DFT results

## cubic titanium nitride (#225), cleavage along a (100) plane doped with Al at Ti sites, 2.79 Al per nm² or 1 per 4 primitive cells of the plane, neutral cell, cut between atomic planes 2.12 Å apart, with Ti and N outermost on both sides
r2SCAN results
cohesive stress at a rigid separation of 2.2 Å: 2.44 GPa

## tetragonal zirconium trialuminide (#139), mode I cleavage on (100), D023 structure, cut between atomic planes 2.00 Å apart, with Zr and Al outermost on both sides
r2SCAN results
cohesive stress at a rigid separation of 1.05 Å: 21.8 GPa
cohesive stress at a rigid separation of 1.4 Å: 14.7 GPa
cohesive stress at a rigid separation of 1.9 Å: 5.75 GPa
cohesive stress at a rigid separation of 2.6 Å: 1.81 GPa
cohesive stress at a rigid separation of 3.6 Å: 0.72 GPa

## hexagonal ruthenium (#194), cleavage along a (0001) plane doped with Ag at Ru sites, 3.95 Ag per nm² or 1 per 4 primitive cells of the plane, neutral cell, cut between atomic planes 2.13 Å apart
r2SCAN results
cohesive stress at a rigid separation of 0.25 Å: 27.8 GPa
cohesive stress at a rigid separation of 0.45 Å: 33.2 GPa
cohesive stress at a rigid separation of 0.53 Å: 33.5 GPa
cohesive stress at a rigid separation of 0.65 Å: 32.8 GPa
cohesive stress at a rigid separation of 0.9 Å: 28.7 GPa
cohesive stress at a rigid separation of 1.4 Å: 17.8 GPa

## cubic copper (#225), cleavage fracture along a (100) sheet of N_i defects, 3.92 N per nm² or 1 per 4 primitive cells of the plane, neutral cell, cut between atomic planes 1.79 Å apart
r2SCAN results
cohesive stress at a rigid separation of 0.25 Å: 16.0 GPa
cohesive stress at a rigid separation of 0.45 Å: 18.7 GPa
cohesive stress at a rigid separation of 0.65 Å: 17.8 GPa
cohesive stress at a rigid separation of 0.9 Å: 14.6 GPa
cohesive stress at a rigid separation of 1.4 Å: 8.49 GPa
cohesive stress at a rigid separation of 2.2 Å: 3.06 GPa

## hexagonal tantalum nitride (#187), cleavage along a (10-10) plane doped with Pt at Ta sites, WC-type structure, 2.95 Pt per nm² or 1 per 4 primitive cells of the plane, neutral cell, cut between atomic planes 1.70 Å apart, with N outermost on one side and Ta on the other
r2SCAN results
remark: r2SCAN probably overstates the clean faces' magnetism
cohesive stress at a rigid separation of 0.25 Å: 34.7 GPa
cohesive stress at a rigid separation of 0.45 Å: 42.0 GPa
cohesive stress at a rigid separation of 0.65 Å: 39.8 GPa
cohesive stress at a rigid separation of 0.9 Å: 31.7 GPa
cohesive stress at a rigid separation of 1.4 Å: 9.36 GPa
cohesive stress at a rigid separation of 2.2 Å: 2.45 GPa

## cubic cobalt disilicide (#225), cleavage fracture along a (111) sheet of C_i defects, fluorite-type structure, 2.05 C per nm² or 1 per 4 primitive cells of the plane, neutral cell, cut between atomic planes 1.53 Å apart, with Si outermost on both sides
r2SCAN results
cohesive stress at a rigid separation of 0.25 Å: 25.5 GPa
cohesive stress at a rigid separation of 0.45 Å: 29.5 GPa
cohesive stress at a rigid separation of 0.65 Å: 27.3 GPa
cohesive stress at a rigid separation of 0.9 Å: 21.3 GPa
cohesive stress at a rigid separation of 1.4 Å: 8.34 GPa
cohesive stress at a rigid separation of 2.2 Å: 2.17 GPa

## cubic vanadium carbide (#225), mode I cleavage on (110), cut between atomic planes 1.47 Å apart, with V and C outermost on both sides
r2SCAN results
remark: r2SCAN probably overstates the clean faces' magnetism
cohesive stress at a rigid separation of 1.05 Å: 37.6 GPa
cohesive stress at a rigid separation of 1.4 Å: 24.2 GPa
cohesive stress at a rigid separation of 1.9 Å: 13.1 GPa
cohesive stress at a rigid separation of 2.6 Å: 5.55 GPa
cohesive stress at a rigid separation of 3.6 Å: 1.53 GPa

## orthorhombic hafnia (#29), mode I cleavage on (010), polar orthorhombic structure, axes b < c < a, cut between atomic planes 0.71 Å apart, with O outermost on both sides
r2SCAN results
cohesive stress at a rigid separation of 0.15 Å: 29.4 GPa
cohesive stress at a rigid separation of 0.3 Å: 42.8 GPa
cohesive stress at a rigid separation of 0.45 Å: 46.7 GPa
cohesive stress at a rigid separation of 0.6 Å: 45.1 GPa
cohesive stress at a rigid separation of 0.8 Å: 39.0 GPa
cohesive stress at a rigid separation of 1.05 Å: 29.5 GPa